Computed values

formula; symmetry; case; method; remark; result
BiAl(BO3)2; R-3; -; the study of doping limits (r2SCAN, against HSE06's band edges); -; "p-type pinning energy relative to the VBM 0.92 eV; n-type Fermi-level pinning position below the conduction band edge 1.95 eV"
ZnAl2GeN4(1 2 0) surface; Pmn21; -; r2SCAN+rVV10; -; surface energy σ 2.34 J/m^2
Sc3CuGa2; P-3m1; -; r²SCAN; -; "ρ 5.15 g/cm^3; decomposition energy (negative if stable) 32 meV/atom; cohesive energy 4.15 eV per atom; electronic DOS g(E_F) 0.64 per eV per atom"
TiGeO4; I41md; -; r²SCAN; -; "ρ 5.17 g/cm^3; decomposition energy (negative if stable) 50 meV/atom; cohesive energy 5.84 eV per atom"
CsAlTe3; P21/c; -; r2SCAN+rVV10; -; net magnetization 0.00 μ_B/atom
Nb5N6; P63/mcm; H interstitial defect; r²SCAN; -; "binding energy E_b of one inserted H atom -0.62 eV; volume occupied by a single inserted H atom 2.3 Å³; change in total magnetization of the cell upon insertion of one H atom 0.00 μB"
GeO; P212121; interstitial Ni; the study of a defect (r2SCAN, against HSE06's band edges); -; "defect formation energy (DFE) with E_F at the center of the band gap, under defect-favoring growth conditions 1.50 eV; formation energy of the interstitial with the Fermi level at midgap, referenced to the pure element 0.97 eV"
perovskite lanthanum yttrium oxide; -; -; r²SCAN; -; E_form -3.77 eV per atom
CaCdO2; P4/mmm; -; HSE; or more; minimum vertical separation between the two lowest conduction bands near the CBM (HSE06) 3 eV
Th5OsPt4; I4/m; -; r2SCAN+rVV10; -; "ρ 13.98 g/cm^3; cohesive energy 7.56 eV per atom; electronic DOS g(E_F) 0.51 per eV per atom"
Li4Sr3Si2N6(1 1 -1) surface; C2/m; -; r2SCAN+rVV10; -; surface energy σ 1.10 J/m^2
Hf3SiC2; P63/mmc; -; r²SCAN; -; "crystal elongation from the Wulff construction 1.24; degree of flatness of the equilibrium particle shape 1; fractional area of the dominant set of symmetry-equivalent faces on the Wulff polyhedron 49 %; Wulff-shape surface energy Σγ_hkl A_hkl/ΣA_hkl 2.29 J/m^2; ΔE_f (5 nm particle) -0.682 eV per atom; Wadell sphericity of the Wulff polyhedron 0.93"
NaCuZrSe3; Pnma; -; r²SCAN; -; net magnetization 0.00 μ_B/atom
TaV2C2; R3m; no spin; r²SCAN; -; average volume per atom 11.1 Å³ per atom
SrMg3Cr8F48; P-1; -; r2SCAN+U+rVV10; -; average volume per atom 12.4 Å³ per atom
Mg36Ir17Ag; P4/mmm; -; r²SCAN; -; "ρ 7.84 g/cm^3; decomposition energy (negative if stable) 22 meV/atom; cohesive energy 3.77 eV per atom; electronic DOS g(E_F) 0.27 per eV per atom"